According to RPBE ΔSCF on r²SCAN+rVV10 geometries, a surface Ta atom (bonded to 10 Ta, and to 2 Cl of the adsorbate; 0.1 Å above the adsorbate-free surface's top heavy atom; one of 2 alike) beside reacted TaCl5 (split into Cl3Ta (on Ta) and 2 × Cl (on Ta)) on pristine tantalum (110) substrate (θ = 0.81 nm⁻²) (remark: its lab check passed, but had no case like this; other products may be lower) has a core-level Ta 4f7/2 binding energy (from the Fermi level, calibrated to one measured line) of 22.16 eV and a core-level Ta 4f7/2 binding-energy shift (relative to the substrate's own line) of 0.60 eV.
At the r²SCAN ΔSCF on r²SCAN+rVV10 geometries level, a surface Ta atom (bonded to 3 N, and to Cl and Hf of the adsorbate; 0.1 Å above the adsorbate-free surface's top heavy atom) beside reacted HfCl4 (split into Cl2Hf (on Ta) and 2 × Cl (on Ta)) on bare θ-TaN(0001), ending in Ta (coverage 1.12 per nm²) (remark: its lab check passed, but had no case like this; the surface is metastable, as it has a lower form; its calibration, in a metal, may not carry over; other products may be lower) shows a core-level Ta 4f7/2 binding energy (from the Fermi level, calibrated to one measured line) of 22.91 eV.